Computed values

Nb5Se4 (space group I4/m, No. 87), point defect Ce_Nb (12-fold site), 1 of 15 replaced
functional: GGA-PBEsol
ΔE_sub: 1.1 eV

AlPd6Hf (space group P4/mmm, No. 123), point defect Sc_Hf, 1 of 4 replaced
functional: r2SCAN+D3(BJ)-ATM
ΔE_sub: 0.1 eV

L12 Co3Ta (space group Pm-3m, No. 221), point defect Be_Co, 1 of 24 replaced
functional: HSE
ΔE_sub: -0.4 eV

Sc2C (discandium carbide) (space group P-3m1, No. 164), point defect Pb_Sc, 1 of 18 replaced
functional: rev-vdW-DF2
remark: doubtful: it includes the strain energy of another functional's geometry
ΔE_sub: 1.8 eV